First-principles data

r²SCAN+rVV10 predicts that YRhTe (F-43m) has a G of 50 GPa and a Young's modulus E of 131 GPa.
HSE06 with spin-orbit coupling gives HgAl2Te4 (I-4) a bandgap calculated using HSE06 with SOC of 1.70 eV, a ΔSO (HSE06+SOC) of 0.910 eV, a HSE06 spin splitting at the valence band maximum of 0.000 meV, a Rashba parameter at the valence band maximum (HSE06) of 0.02 eV Å, a HSE06 spin-splitting energy ΔE at the CBM of 2 meV and a Rashba parameter at the conduction band minimum (HSE06) of 0.18 eV Å.
DFT-HSE06 predicts that AgTaO3 (R-3c) has a calculated direct band gap of 3.54 eV.
DFT-PBE gives LiBa(BF4)F2 (P2_1) a calculated direct band gap of 7.27 eV.
DFT-r2SCAN predicts that LiCaSb (Pnma) has a G of 30 GPa and a Young's modulus E of 70 GPa.
r²SCAN+D4 gives P3N3Cl3F3 (Cmc21) an E_f of -1.3 eV per atom.
DFT-HSE06 predicts that MgInAlF6 (F-43m) has a calculated direct band gap of 4.84 eV.
DFT-r2SCAN predicts that K2Hf2As2O (I4/mmm) has a magnetic moment of 0.1 μB/atom.
r²SCAN+U predicts that RbMnReCl7 (P3m1) has a density ρ of 3.52 g/cm³ and an energy relative to competing phases of 96 meV atom⁻¹.
r²SCAN+U gives Li5Fe3Al2O10 (Pm) a density ρ of 3.28 g/cm³ and an energy relative to competing phases of 34 meV atom⁻¹.
vdW-DF-cx gives LiPb2TcO5 (I4mm) a magnetic moment of 0.0 μB/atom.
the free ion's multiplets gives Sm2Bi (I4/mmm) an effective magnetic moment of the free f ion at 300 K of 1.6 μ_B.
DFT-r2SCAN gives Cs2Ta4O11 (Imm2) a density ρ of 6.59 g/cm³ and a cohesive energy per atom of 6.72 eV per atom.
DFT-r2SCAN gives GdAuAl3 (P4/nmm) an E_f of -0.6 eV per atom.
DFT-PBE gives BaSeO3 (P2_1/m) a mean atomic volume of 18 A^3/atom.
derived from the filling of voids (a learned potential's choice of filling) gives CoPO4 (Cc) a gravimetric capacity when filled with Li of 167 mAh/g.